First-principles data

| Crystal | Symmetry | System | Theory | Calculated bandgap energy [eV] |
|---|---|---|---|---|
| CaPtSn | P-62m | (10-10) surface, 19.1 Å film | HSE12s | 0.00 |
| LiZnCl$_{3}$ | Cmc2$_{1}$ | - | HSE06+D3(BJ) | 5.92 |
| Cu$_{4}$Si | I4/m | (110) face, 7.9 Å film | LDA | 0.00 |
| Y$_{5}$IrZn$_{4}$ | P4/mmm | (110) face, 7.4 Å film | PBEsol | 0.00 |